transition-state theory on CCSD(T)//PBE0-D3(BJ) gives the gas-phase reaction NiHCl → Ni + HCl (remark: not checked against measurements; the saddle lies below the separated products; a ground state's spin is unsure; a large T1 diagnostic; the program warned about an electronic state) a log10 of the high-pressure rate constant in s⁻¹ (200 °C) of -5.3, a log10 of the high-pressure rate constant in s⁻¹ (300 °C) of -2.1 and a log10 of the high-pressure rate constant in s⁻¹ (400 °C) of 0.2. transition-state theory on r²SCAN-D4//PBE0-D3(BJ) predicts that the gas-phase reaction TaCl4(NHMe) → TaHCl4 + HN=CH2 (remark: not checked against measurements; the saddle lies below the separated products) has a log10 of the high-pressure rate constant in s⁻¹ (400 °C) of -1.6. transition-state theory on CCSD(T)//ωB97M-V predicts that the gas-phase reaction In(OiPr) → InH + Me2CO (remark: not checked against measurements; the saddle lies below the separated products) has a log10 of the high-pressure rate constant in s⁻¹ (200 °C) of -1.0 and a log10 of the high-pressure rate constant in s⁻¹ (300 °C) of 1.5.